Formula, Symmetry, Case, Functional, Remark, Integrated spin density summed over all La sites [electrons], Integrated spin density summed over all O sites [electrons], Integrated spin density summed over all Y sites [electrons], Integrated spin density summed over all Zr sites [electrons]
monoclinic ZrO2, P21/c, "La on Zr's site next to Y on Zr's site, charge -1, spin 1/2, about C1 symmetry", r2SCAN on HSE06 geometries, this charge is never the stable one, 0.03, 0.99, -0.01, -0.02